With CCSD(T)//ωB97X-D3(BJ), we obtain for the gas-phase dissociative ionization e⁻ + Sb(CF3)2 → Sb(CF3) + CF3⁺ + 2 e⁻ (remark: not checked against measurements) a minimum energy thermochemically required for the reaction at 0 K of 11.15 eV.

With r2SCAN, we obtain for amorphous Mo36Si18N46 (remark: not checked against measurements; a learned potential made the glass) a mean number of N neighbors of a Si atom (within 2.2 Å) of 3.3.

Calculations on an O atom (bonded to 2 In and 2 Zn; to 2 In and 1 Zn without the defect; 3.86 Å from the defect) at interstitial H (charge +1; as a hydroxyl; nearest metals In at 2.6 Å, In at 2.7 Å, Ga at 2.7 Å, In at 2.8 Å and In at 3.0 Å) in In-Ga-Zn oxide (amorphous, 2:1:2 metal atomic ratio) with r2SCAN (remark: such values missed their lab check; a learned potential made the glass) yield a ¹⁷O NMR quadrupolar coupling parameter C_Q of 3.70 MHz and an asymmetry parameter η of the electric field gradient tensor of 0.41.

Calculations on F_O–Sr_La in hexagonal La2O3 (P-3m1) (charge +1, spin 1/2, on the O site with 6 La at a mean 2.73 Å, about C1 symmetry, nucleus: F with 5 La at 2.79 to 2.83 Å, 1 Sr at 2.82 Å and 6 O at 3.05 to 3.18 Å, part of the defect, 3.98 Å from the atom with the most spin) with HSE06 (remark: a lower, rearranged state exists; in a test radical the isotropic part was over 25% off the all-electron value) yield a smallest-magnitude ¹⁹F HFC tensor principal component of 1.13 MHz, a middle-magnitude ¹⁹F HFC tensor principal component of -1.18 MHz, a largest-magnitude principal value of the ¹⁹F hyperfine tensor of -1.67 MHz and a core-polarization contribution to the isotropic ¹⁹F hyperfine constant of 0.06 MHz.

With ωB97M-V//r²SCAN+rVV10, we obtain for the reaction O-H* + O-WCl5* → (O)2WCl4* + HCl (later ligand exchange; following O-H* + WCl6 → O-WCl5* + HCl; the grafted W is bonded to one O of the surface) on a-SiO2 with 4.1 OH/nm² (lateral cell area of 1.45 nm²) (remark: r2SCAN+rVV10 missed its lab check on barriers; may be largely strain; one patch of a glass that a learned potential made) an Ea of 1.89 eV and a reverse reaction barrier relative to the adsorbed product state of 1.48 eV.

Calculations on the reaction Ru(CH2CHCHCH2)(PhEt)* → Ru(CH2CHCCH2)(PhEt)* + H* on Ru(10-15) precovered with 5.9 NH per nm² (1.69 nm² cell, PhEt: ethylbenzene) with optB88-vdW//rev-vdW-DF2 (remark: the same calculation in rev-vdW-DF2 missed its lab check on clean surfaces' barriers; the layer rearranges into a higher form than its reference, and a lower one may exist; the search may have missed a lower arrangement of the layer) yield a forward activation barrier from the adsorbed reactant of 1.76 eV and an apparent activation energy relative to the gas-phase reactant of -1.19 eV.

With HSE06 ΔSCF on r²SCAN+rVV10 geometries, we obtain for a Cl atom (bonded to Hf; one of 2 alike) of intact adsorbed HfCl4 on hydroxyl-covered m-HfO2(-111) with terminal OH at 2.3/nm², bridging OH at 2.3/nm² and H2O at 2.3/nm² (coverage = 0.76/nm2) (remark: its lab check passed, but had no case like this; a bond of the surface opens) a BE(Cl 2p3/2) relative to E_vac of the surface prior to adsorption (single-line experimental calibration) of 203.21 eV.

Calculations on B out-diffusion at the W(110) surface (θ_B = 1.8 nm⁻², IS: lowest subsurface minimum at depth ≤ 2.15 Å, FS: lowest on-surface minimum) with BEEF-vdW + harmonic transition-state theory on rescaled rev-vdW-DF2 geometries and vibrations (remark: not checked against measurements; a lower route may have been missed) yield a log10 k (k in s⁻¹) at 200 °C of -2.0, a log10 k (k in s⁻¹) at 300 °C of 0.7 and a log10 k (k in s⁻¹) at 400 °C of 2.6.

With PBEsol, we obtain for a single Ir adatom at a square-microfacet (A-type) step on the Pt(111) surface (remark: the same calculation in r2SCAN+rVV10 missed its lab check on metal adatoms; functionals disagree on its spin) an adatom adsorption energy at the lower step edge, referenced to the isolated atom (negative if bound) of -6.963 eV.

Calculations on antipolar orthorhombic (Pbca) HfO2 doped with 6.25 cat.% Sc, charge-compensated by oxygen vacancies on 1.56% of the O sites (epitaxially strained to the (111) plane of the polar phase at +1% biaxial strain, in its own lowest-energy orientation, single Hf30Sc2O63 SQS) with r²SCAN+rVV10 (remark: not checked against measurements) yield an energy relative to the polar orthorhombic Pca2_1 film of -8.6 meV per formula unit.

With PBEsol at r²SCAN's lattice, we obtain for H_i–H_i in ordered Hf0.5Zr0.5O2 (Pc) (C1-symmetric defect in the -2 charge state, polar orthorhombic host with alternating hafnium and zirconium (001) planes) a shortest H–Zr bond length at the defect (96-site supercell, single k-point) of 1.914 Å and a d(H–Zr) (2nd shortest bond at the defect, 96-site cell, 1 k-point) of 1.957 Å.

With r2SCAN, we obtain for a near-interface Si vacancy bearing 4 H atoms in the Si4O5N2/Si(001) stack (located in Si, interface 1 at a distance of 3.4 Å) (remark: one site in one model; a nearby site is lower; a lower state of another sort isn't counted; not checked against measurements) a binding energy (positive if bound) relative to 4 separate atoms of interstitial H 5.5 Å into the Si (Fermi level at the CBM of Si) of 8.59 eV.

Calculations on the gas-phase dissociative electron attachment e⁻ + GeF(hmds) → Ge(hmds) + F⁻ (hmds: bis(trimethylsilyl)amido) with PBE0-D3(BJ)//ωB97X-D3(BJ) (remark: not checked against measurements) yield a minimum energy thermochemically required for the reaction at 0 K of 2.17 eV.

Calculations on oxygen vacancy with incorporated nitrogen near the interface between amorphous SiO2 and the amorphous InGaZnO4 beneath it (within non-crystalline InGaZnO4, 6.3 Å from interface no. 2) with HSE06 (remark: one site in one model) yield a net spin moment of the cell at charge +3 of 0.00 Bohr magnetons, a shortest bond length of the N atom, to O, charge state +3 of 1.414 Å and a Q(N) from IAO analysis, charge state +3 of -0.25 e.

Calculations on vacancy-mediated migration of vanadium in IrAl (Pm-3m) (substituting for Ir, as a complex with a vacant Ir site) with RPBE on r²SCAN geometries (remark: not checked against measurements) yield a solute–vacancy binding energy (positive = attractive) of 0.05 eV.

Calculations on a Ga atom (with a share of the trapped electrons; neighbours O at 1.89, 1.92 and 1.96 Å; nearest metal Zn at 2.56 Å; 1.62 Å from the defect) at an O vacancy (charge 0; the missing O was bonded to 1 Ga and 2 Zn; nearest metals Zn at 1.3 Å, Ga at 1.6 Å, Ga at 2.8 Å, Zn at 2.9 Å and Zn at 3.4 Å) in In-Ga-Zn oxide (amorphous, 1:3:6 metal atomic ratio) with HSE06 ΔSCF on r²SCAN geometries (remark: not checked against measurements; a learned potential made the glass) yield a Ga 2p core-level shift (CLS) from the mean Ga binding energy in the pristine film of -0.57 eV.

With r²SCAN on r²SCAN+rVV10 geometries, we obtain for a Ti atom (in C7H13N2Ti; bonded to 2 N and 5 C, and to N of the surface) of the adsorbed product of the step N-Ti(C5H5)(NMe2)2* + NH3 → N-Ti(C5H5)(NH2)(NMe2)* + HNMe2 (earlier: TiCp(NMe2)3 binds at N-H and loses NMe2 as HNMe2) on TiN(111) with a full NH adlayer extending the nitrogen sublattice (coverage = 1.08/nm2) (remark: an idealized termination; the product may have lower forms) an initial-state Bader charge of Ti (no core hole) of 1.99 e, a q_Bader(Ti) with the core hole (hole charge included) of 1.64 e and an adsorbate Bader electron gain in the core-hole state (overstates charge transfer) of 1.12.

Calculations on the gas-phase dissociative ionization e⁻ + CoCp(C4H6) → CoCp⁺ + 1,3-C4H6 + 2 e⁻ (ligand: butadiene) with PBE0-D3(BJ)//ωB97X-D3(BJ) (remark: not checked against measurements) yield a minimum energy thermochemically required for the reaction at 0 K of 8.96 eV.

With rev-vdW-DF2, we obtain for the reaction Ni(acac)2* → Ni(CH3C(O)CC(CH3)O)(acac)* + H* on Al/Ni-terminated NiAl(110) precovered with 1.8 CH3CH(CH2)CH3 per nm² (1.64 nm² cell, acac: acetylacetonate) (remark: this method missed its lab check on clean surfaces' barriers) a forward activation barrier from the adsorbed reactant of 1.87 eV and a ΔΔE_TS (covered − clean, each vs. gas phase) of -0.10 eV.

Calculations on the recoil ejection of N from the surface of uncovered GaN(10-10) substrate (PKA: N with 4 N–Ga bonds to the surface, depth from topmost atom: 0.91 Å, direction: outward normal, cell: 0.99 nm², temperature: 0 K) with r²SCAN molecular dynamics (remark: not checked against measurements; from the kinematics of one elastic head-on hit from behind, so not a sputtering threshold) yield an E_min for He ions to deliver the threshold recoil of 12.9 eV, an E_min for Ne ions to deliver the threshold recoil of 9.22 eV, an E_min for Ar ions to deliver the threshold recoil of 11.6 eV, an E_min for Kr ions to deliver the threshold recoil of 18.2 eV, an E_min for Xe ions to deliver the threshold recoil of 25.6 eV and an electron beam energy at the knock-on threshold of 54.1 keV.

Calculations on an O vacancy near the interface of m-ZrO2(001) on a-SiO2 (2-coordinated site (all Si) in amorphous SiO2, 6.2 Å away from interface 2) with HSE06 (remark: one site in one model; a metastable level; includes a wider rearrangement of the stack; this method missed its lab check; includes rebonding) yield a vertical 0→+1 transition level above the VBM of monoclinic ZrO2 of 0.07 eV, a lattice relaxation energy following the vertical 0 → +1 transition of 2.19 eV and a ΔQ (+1/0) of 18.4 amu^½ Å.

With r2SCAN, we obtain for an O atom (of a hydroxyl; neighbours Zn at 1.89 Å (which has 4 O), Zn at 1.94 Å (4 O), Zn at 2.05 Å (4 O); H at 1.060 Å; 1.06 Å from the defect) at interstitial H (charge +1; as a hydroxyl; nearest metals Zn at 2.4 Å, Zn at 2.4 Å, Zn at 2.5 Å, Zn at 2.6 Å and In at 2.6 Å) in amorphous In-Zn oxide (In:Zn = 1:2) (remark: such values missed their lab check; a learned potential made the glass) a ¹⁷O NMR quadrupolar coupling parameter C_Q of -2.44 MHz and an asymmetry parameter η of the electric field gradient tensor of 0.25.

With r2SCAN, we obtain for Fe (Im-3m) (shear plane (123), shear direction [11-1], remaining stresses zero) (remark: the same calculation in PBEsol missed its lab check; functionals differ widely for this metal) a theoretical strength in shear τth (first local maximum of the Cauchy stress) of 7.60 GPa.

Calculations on Au_Si–H_i in Si (most stable geometry for each charge state) with DD-r²SCAN (remark: the spin is unsure) yield a lowest principal value of the force dipole tensor at defect charge q = 0 (positive when it dilates the crystal) of 0.6 eV, an intermediate eigenvalue of the elastic dipole tensor in charge state 0 (positive for lattice expansion) of 1.7 eV and a largest principal value of the elastic dipole tensor in charge state 0 (positive for lattice expansion) of 9.4 eV.